Simulation summary

bare molybdenum(110), bis(ethylbenzene)molybdenum adsorbed on a full inhibitor layer of pyridine (bound by pyridine → C5H4N* + ½ H2; 4.6 per nm²), less one molecule per cell,, 1.54 nm² cell, gas at 10 Pa by transition-state theory on rev-vdW-DF2//r2SCAN+rVV10 (remark: not checked against measurements; a structure isn't fully relaxed; with estimated vibrations) -> log10 of the equilibrium site occupancy (fraction of sites) by the intact molecule at 250 °C, neglecting reactions -10.3
a-In-Ga-O (cation ratio In:Ga = 1:2), O atom (bonded to 2 In and 1 Ga; 3.91 Å from the defect) at interstitial H (charge -1; as a hydroxyl; nearest metals Ga at 2.5 Å, In at 2.6 Å, Ga at 2.7 Å, In at 2.7 Å and In at 3.5 Å) by r2SCAN meta-GGA (remark: not checked against measurements; a learned potential made the glass; metals trap two of the electrons, and in HSE06 such forms are almost never as stable as charge +1; includes a lasting rearrangement of the glass; without the cell's charged background, about 0.2 eV higher per unit of positive charge; with the core hole its sign may differ) -> O 1s binding energy shift in the initial-state approximation, relative to the O mean in the pristine film -0.14 eV, initial-state oxygen 1s core-electron binding energy minus that of the same atom without the defect -0.12 eV
wurtzite GaN with Zn on 8.33% of the cation sites and Ti on 8.33% of the cation sites, (0001) film at 0% biaxial strain, one quasi-random Ga40Zn4Ti4N48 cell, single domain by r2SCAN meta-GGA (remark: not checked against measurements) -> stiffness coefficient C11 336 GPa, stiffness coefficient C12 135 GPa, stiffness coefficient C13 103 GPa, stiffness coefficient C33 353 GPa, stiffness coefficient C44 88 GPa
bare TiN(100), reaction [C6H6N]* + Zr(NMe2)4 → NMe2* + [C6H6N]Zr(NMe2)3* (Zr(NMe2)4 = tetrakis(dimethylamido)zirconium) at a full inhibitor layer of aniline (bound by aniline → C6H6N* + ½ H2; 4.5 per nm²), less one molecule per cell,, 1.78 nm² cell, gas at 10 Pa by transition-state theory on optB88-vdW//r2SCAN+rVV10 (remark: not checked against measurements; an unconfirmed saddle; with estimated vibrations) -> Arrhenius activation energy referenced to the adsorbed state at 250 °C 1.48 eV, log10 of the rate constant from the adsorbed state in s⁻¹ at 250 °C -6.8, log10 of the forward turnover frequency in s⁻¹ at 250 °C, neglecting the reverse reaction -13.2